HSE06 + transition-state theory with r2SCAN prefactors run on H interstitial in amorphous InGaZnO4 (cooling rate 3 K/ps), structure 7, 168 atoms per cell (remark: a learned potential made the glass; the activation energy is too high, to judge by measurements) finished: activation energy of the defect's diffusivity (charge +1, 100 to 400 °C) = 0.99 eV, log10 of the diffusivity's Arrhenius prefactor in cm²/s (charge +1, 100 to 400 °C) = -1.5
r2SCAN + transition-state theory run on an O vacancy in amorphous In-Ga-Zn oxide (In:Ga:Zn = 3:1:1), 168-atom sample no. 1 (remark: a learned potential made the glass; not checked against measurements) finished: activation energy of the defect's diffusivity (charge +2, 100 to 400 °C) = 1.25 eV, log10 of the diffusivity's Arrhenius prefactor in cm²/s (charge +2, 100 to 400 °C) = -0.8
HSE06 (relaxed in HSE06) + transition-state theory with r2SCAN prefactors run on interstitial H in amorphous In-Ga-Zn oxide (In:Ga:Zn = 3:1:2), 168-atom sample no. 6 (remark: a learned potential made the glass; the activation energy is too high, to judge by measurements; the highest saddle's energy is only estimated; corrected for the glass's own relaxation) finished: activation energy of the defect's diffusivity (charge +1, 100 to 400 °C) = 1.07 eV, log10 of the diffusivity's Arrhenius prefactor in cm²/s (charge +1, 100 to 400 °C) = -2.2
r2SCAN + transition-state theory run on H interstitial in 2:3:1 (In:Ga:Zn) amorphous In-Ga-Zn oxide, structure 3, 174 atoms per cell (remark: a learned potential made the glass; the activation energy is too high, to judge by measurements) finished: activation energy of the defect's diffusivity (charge +1, 100 to 400 °C) = 1.03 eV, log10 of the diffusivity's Arrhenius prefactor in cm²/s (charge +1, 100 to 400 °C) = -2.3
HSE06 (relaxed in HSE06) + transition-state theory with r2SCAN prefactors run on H interstitial in amorphous In-Ga-O (In:Ga = 3:1), structure 8, 180 atoms per cell (remark: a learned potential made the glass; the activation energy is too high, to judge by measurements) finished: activation energy of the defect's diffusivity (charge +1, 100 to 400 °C) = 1.49 eV, log10 of the diffusivity's Arrhenius prefactor in cm²/s (charge +1, 100 to 400 °C) = -1.6
HSE06 (relaxed in HSE06) + transition-state theory with r2SCAN prefactors run on oxygen vacancy in amorphous gallium–zinc oxide (Ga:Zn atomic ratio 1:5), structure 3, 150 atoms per cell (remark: a learned potential made the glass; not checked against measurements) finished: activation energy of the defect's diffusivity (charge +2, 100 to 400 °C) = 1.78 eV, log10 of the diffusivity's Arrhenius prefactor in cm²/s (charge +2, 100 to 400 °C) = -1.9
HSE06 + transition-state theory with r2SCAN prefactors run on oxygen vacancy in amorphous indium–zinc oxide (In:Zn atomic ratio 1:1), structure 3, 162 atoms per cell (remark: a learned potential made the glass; not checked against measurements) finished: activation energy of the defect's diffusivity (charge +2, 100 to 400 °C) = 0.89 eV, log10 of the diffusivity's Arrhenius prefactor in cm²/s (charge +2, 100 to 400 °C) = -3.4
r2SCAN + transition-state theory run on O vacancy in amorphous In–Ga–Zn–O with a cation ratio In:Ga:Zn of 4:1:1, structure 2, 174 atoms per cell (remark: a learned potential made the glass; not checked against measurements; the highest saddle's energy is only estimated; corrected for the glass's own relaxation) finished: activation energy of the defect's diffusivity (charge +2, 100 to 400 °C) = 1.50 eV, log10 of the diffusivity's Arrhenius prefactor in cm²/s (charge +2, 100 to 400 °C) = -1.6
HISS + transition-state theory with r2SCAN prefactors run on oxygen vacancy in amorphous indium–gallium oxide (In:Ga atomic ratio 2:1), structure 3, 180 atoms per cell (remark: a learned potential made the glass; not checked against measurements) finished: activation energy of the defect's diffusivity (charge +2, 100 to 400 °C) = 1.65 eV, log10 of the diffusivity's Arrhenius prefactor in cm²/s (charge +2, 100 to 400 °C) = 0.3
r2SCAN + transition-state theory run on interstitial H in amorphous Ga-Zn oxide (Ga:Zn = 5:1), 174-atom sample no. 7 (remark: a learned potential made the glass; the activation energy is too high, to judge by measurements) finished: activation energy of the defect's diffusivity (charge +1, 100 to 400 °C) = 1.12 eV, log10 of the diffusivity's Arrhenius prefactor in cm²/s (charge +1, 100 to 400 °C) = -1.4
r2SCAN + transition-state theory run on O vacancy in amorphous In–Ga–Zn–O with a cation ratio In:Ga:Zn of 2:1:1, structure 7, 171 atoms per cell (remark: a learned potential made the glass; not checked against measurements; corrected for the glass's own relaxation) finished: activation energy of the defect's diffusivity (charge +2, 100 to 400 °C) = 1.32 eV, log10 of the diffusivity's Arrhenius prefactor in cm²/s (charge +2, 100 to 400 °C) = -1.0
DD-PBE0 + transition-state theory with r2SCAN prefactors run on an O vacancy in amorphous In-Ga-Zn oxide (In:Ga:Zn = 1:1:4), 156-atom sample no. 3 (remark: a learned potential made the glass; not checked against measurements; the highest saddle's energy is only estimated) finished: activation energy of the defect's diffusivity (charge +2, 100 to 400 °C) = 1.43 eV, log10 of the diffusivity's Arrhenius prefactor in cm²/s (charge +2, 100 to 400 °C) = -1.6
HISS + transition-state theory with r2SCAN prefactors run on H interstitial in amorphous In-Ga-O (In:Ga = 1:2), structure 3, 180 atoms per cell (remark: a learned potential made the glass; the activation energy is too high, to judge by measurements) finished: activation energy of the defect's diffusivity (charge +1, 100 to 400 °C) = 1.26 eV, log10 of the diffusivity's Arrhenius prefactor in cm²/s (charge +1, 100 to 400 °C) = -0.8
HSE06 (relaxed in HSE06) + transition-state theory with r2SCAN prefactors run on oxygen vacancy in amorphous indium–gallium oxide (In:Ga atomic ratio 1:5), structure 2, 180 atoms per cell (remark: a learned potential made the glass; not checked against measurements) finished: activation energy of the defect's diffusivity (charge +2, 100 to 400 °C) = 1.53 eV, log10 of the diffusivity's Arrhenius prefactor in cm²/s (charge +2, 100 to 400 °C) = -2.1
DD-PBE0 + transition-state theory with r2SCAN prefactors run on interstitial H in amorphous In-Ga-Zn oxide (In:Ga:Zn = 1:4:1), 174-atom sample no. 6 (remark: a learned potential made the glass; the activation energy is too high, to judge by measurements) finished: activation energy of the defect's diffusivity (charge +1, 100 to 400 °C) = 1.51 eV, log10 of the diffusivity's Arrhenius prefactor in cm²/s (charge +1, 100 to 400 °C) = -0.8
HSE06 (relaxed in HSE06) + transition-state theory with r2SCAN prefactors run on H interstitial in 3:2:1 (In:Ga:Zn) amorphous In-Ga-Zn oxide, structure 3, 174 atoms per cell (remark: a learned potential made the glass; the activation energy is too high, to judge by measurements) finished: activation energy of the defect's diffusivity (charge +1, 100 to 400 °C) = 1.51 eV, log10 of the diffusivity's Arrhenius prefactor in cm²/s (charge +1, 100 to 400 °C) = 0.2